| Formula | Symmetry | Method | Average Bader charge of La [e] | Average Bader charge of Ni [e] | Average Bader charge of Rh [e] | Average Bader charge of P [e] |
|---|---|---|---|---|---|---|
| La2Ni3RhP4 | P-4m2, tetragonal | r2SCAN | 1.58 | 0.00 | -0.37 | -0.69 |